First-principles data

DFT-r2SCAN gives Ti2CrIr (space group P4/mmm) an electric field gradient V_zz at Ir of 20.0 ×10²¹ V/m², a (V_xx − V_yy)/V_zz at the Ir site of 0.00, an Ir quadrupolar coupling constant C_Q (absolute value) of 396 MHz and a max. NQR freq. (Ir) of 198 MHz.

DFT-r2SCAN predicts that ZrIr4Ga3 (space group P4/mmm) has an electric field gradient V_zz at Ir of 10.6 ×10²¹ V/m² and a (V_xx − V_yy)/V_zz at the Ir site of 0.55.

DFT-r2SCAN predicts that La2AuGa2 (space group C2/m) has an electric field gradient V_zz at Au of 31.7 ×10²¹ V/m², a (V_xx − V_yy)/V_zz at the Au site of 0.30, an Au quadrupolar coupling constant C_Q (absolute value) of 419 MHz and a max. NQR freq. (Au) of 213 MHz.

DFT-r2SCAN predicts that SrCuAuGe2 (space group I-4m2) has an electric field gradient V_zz at Au of -1.08 ×10²¹ V/m², a (V_xx − V_yy)/V_zz at the Au site of 0.00, an Au quadrupolar coupling constant C_Q (absolute value) of 14.3 MHz and a max. NQR freq. (Au) of 7.13 MHz.

DFT-r2SCAN gives MgHfIrPt (space group I-4m2) an electric field gradient V_zz at Hf of -4.86 ×10²¹ V/m².

DFT-r2SCAN predicts that CdAu2F12 (space group C2/c) has an electric field gradient V_zz at Au of -2.59 ×10²¹ V/m², a (V_xx − V_yy)/V_zz at the Au site of 0.48, an Au quadrupolar coupling constant C_Q (absolute value) of 34.2 MHz and a max. NQR freq. (Au) of 17.8 MHz.

r2SCAN+rVV10 gives Rb6AuI2Cl3 (space group C2/m) an electric field gradient V_zz at Au of 3.12 ×10²¹ V/m², a (V_xx − V_yy)/V_zz at the Au site of 0.42, an Au quadrupolar coupling constant C_Q (absolute value) of 41.2 MHz and a max. NQR freq. (Au) of 21.2 MHz.

DFT-r2SCAN predicts that LaIrC (space group P42/mmc) has an electric field gradient V_zz at Ir of -81.7 ×10²¹ V/m² and a (V_xx − V_yy)/V_zz at the Ir site of 0.05.

r2SCAN+U predicts that Tl2HgPuCl6 (space group R3) has an electric field gradient V_zz at Hg of -0.36 ×10²¹ V/m², a (V_xx − V_yy)/V_zz at the Hg site of 0.00, a Hg quadrupolar coupling constant C_Q (absolute value) of 3.38 MHz and a max. NQR freq. (Hg) of 1.69 MHz.

DFT-r2SCAN predicts that Y7Au2Se2 (space group Imm2) has an electric field gradient V_zz at Au of 18.3 ×10²¹ V/m², a (V_xx − V_yy)/V_zz at the Au site of 0.67, an Au quadrupolar coupling constant C_Q (absolute value) of 242 MHz and a max. NQR freq. (Au) of 130 MHz.

DFT-r2SCAN predicts that Mn2RhAuN (space group P4/mmm) has an electric field gradient V_zz at Au of 11.8 ×10²¹ V/m² and a (V_xx − V_yy)/V_zz at the Au site of 0.00.

DFT-r2SCAN predicts that Y4PtAu3 (space group Pmm2) has an electric field gradient V_zz at Pt of -15.2 ×10²¹ V/m² and a (V_xx − V_yy)/V_zz at the Pt site of 0.56.

r2SCAN+rVV10 predicts that Ba2LaPt (space group Amm2) has an electric field gradient V_zz at La of 14.4 ×10²¹ V/m², a (V_xx − V_yy)/V_zz at the La site of 0.12, a La quadrupolar coupling constant C_Q (absolute value) of 71.7 MHz, a max. NQR freq. (La) of 15.3 MHz, an electric field gradient V_zz at Pt of -25.5 ×10²¹ V/m² and a (V_xx − V_yy)/V_zz at the Pt site of 0.14.

DFT-r2SCAN predicts that Y3IrPd2In3 (space group P-62m) has an electric field gradient V_zz at Ir of 12.6 ×10²¹ V/m², a (V_xx − V_yy)/V_zz at the Ir site of 0.00, an Ir quadrupolar coupling constant C_Q (absolute value) of 248 MHz and a max. NQR freq. (Ir) of 124 MHz.

DFT-r2SCAN predicts that Y2Au2Sn (space group P42/mnm) has an electric field gradient V_zz at Au of -10.5 ×10²¹ V/m², a (V_xx − V_yy)/V_zz at the Au site of 0.15, an Au quadrupolar coupling constant C_Q (absolute value) of 139 MHz and a max. NQR freq. (Au) of 69.5 MHz.

DFT-r2SCAN predicts that La8CoRh2Ir (space group P2/m) has an electric field gradient V_zz at Ir of 17.0 ×10²¹ V/m², a (V_xx − V_yy)/V_zz at the Ir site of 0.86, an Ir quadrupolar coupling constant C_Q (absolute value) of 335 MHz and a max. NQR freq. (Ir) of 187 MHz.

DFT-r2SCAN gives FrOsF6 (space group R-3) an electric field gradient V_zz at Os of -1.55 ×10²¹ V/m², a (V_xx − V_yy)/V_zz at the Os site of 0.00, an Os quadrupolar coupling constant C_Q (absolute value) of 32.2 MHz and a max. NQR freq. (Os) of 16.1 MHz.

DFT-r2SCAN predicts that Hf2IrZn (space group P4/mmm) has an electric field gradient V_zz at Hf of -0.99 ×10²¹ V/m², a Hf quadrupolar coupling constant C_Q (absolute value) of 81.1 MHz, a max. NQR freq. (Hf) of 17.4 MHz, an electric field gradient V_zz at Ir of -16.3 ×10²¹ V/m² and a (V_xx − V_yy)/V_zz at the Ir site of 0.00.

DFT-r2SCAN gives GdPt4In (space group F-43m) an electric field gradient V_zz at Pt of -30.8 ×10²¹ V/m² and a (V_xx − V_yy)/V_zz at the Pt site of 0.00.

DFT-r2SCAN predicts that Sc4Ir2CuZn (space group R-3m) has an electric field gradient V_zz at Ir of 0.08 ×10²¹ V/m², a (V_xx − V_yy)/V_zz at the Ir site of 0.00, an Ir quadrupolar coupling constant C_Q (absolute value) of 1.52 MHz and a max. NQR freq. (Ir) of 0.759 MHz.

r2SCAN+rVV10 gives AuSn2Bi (space group Cmcm) an electric field gradient V_zz at Au of -14.9 ×10²¹ V/m², a (V_xx − V_yy)/V_zz at the Au site of 0.80, an Au quadrupolar coupling constant C_Q (absolute value) of 197 MHz and a max. NQR freq. (Au) of 108 MHz.

r2SCAN+rVV10 predicts that Cs2HgPuCl6 (space group Pmmn) has an electric field gradient V_zz at Hg of 4.31 ×10²¹ V/m² and a (V_xx − V_yy)/V_zz at the Hg site of 0.79.

DFT-r2SCAN gives ZrRhAu2 (space group I4/mmm) an electric field gradient V_zz at Au of -6.98 ×10²¹ V/m², a (V_xx − V_yy)/V_zz at the Au site of 0.00, an Au quadrupolar coupling constant C_Q (absolute value) of 92.3 MHz and a max. NQR freq. (Au) of 46.2 MHz.

DFT-r2SCAN predicts that Ca8Au2N3 (space group C2/m) has an electric field gradient V_zz at Au of 5.00 ×10²¹ V/m², a (V_xx − V_yy)/V_zz at the Au site of 0.17, an Au quadrupolar coupling constant C_Q (absolute value) of 66.2 MHz and a max. NQR freq. (Au) of 33.3 MHz.

DFT-r2SCAN gives SrPt6Al12 (space group R-3m) an electric field gradient V_zz at Pt of -7.65 ×10²¹ V/m² and a (V_xx − V_yy)/V_zz at the Pt site of 0.20.

DFT-r2SCAN gives Co4RhPt3 (space group C2/m) an electric field gradient V_zz at Rh of -1.43 ×10²¹ V/m².

DFT-r2SCAN gives SrAg2Au (space group Cmcm) an electric field gradient V_zz at Au of 18.3 ×10²¹ V/m², a (V_xx − V_yy)/V_zz at the Au site of 0.15, an Au quadrupolar coupling constant C_Q (absolute value) of 242 MHz and a max. NQR freq. (Au) of 121 MHz.

DFT-r2SCAN gives Y2Ni3AuSn4 (space group P-4m2) an electric field gradient V_zz at Au of -3.67 ×10²¹ V/m², a (V_xx − V_yy)/V_zz at the Au site of 0.00, an Au quadrupolar coupling constant C_Q (absolute value) of 48.6 MHz and a max. NQR freq. (Au) of 24.3 MHz.

DFT-r2SCAN gives La2Cu3AuSn4 (space group P-4m2) an electric field gradient V_zz at Au of -7.38 ×10²¹ V/m² and a (V_xx − V_yy)/V_zz at the Au site of 0.00.

DFT-r2SCAN predicts that YSc2AuN (space group P4/mmm) has an electric field gradient V_zz at Au of -11.7 ×10²¹ V/m², a (V_xx − V_yy)/V_zz at the Au site of 0.00, an Au quadrupolar coupling constant C_Q (absolute value) of 155 MHz and a max. NQR freq. (Au) of 77.4 MHz.

DFT-r2SCAN gives SrMgAu2Al2 (space group P-3m1) an electric field gradient V_zz at Au of 13.4 ×10²¹ V/m², a (V_xx − V_yy)/V_zz at the Au site of 0.00, an Au quadrupolar coupling constant C_Q (absolute value) of 177 MHz and a max. NQR freq. (Au) of 88.3 MHz.

DFT-r2SCAN gives Ba3Rh2IrO9 (space group R-3m) an electric field gradient V_zz at Ir of 35.4 ×10²¹ V/m², a (V_xx − V_yy)/V_zz at the Ir site of 0.00, an Ir quadrupolar coupling constant C_Q (absolute value) of 698 MHz and a max. NQR freq. (Ir) of 349 MHz.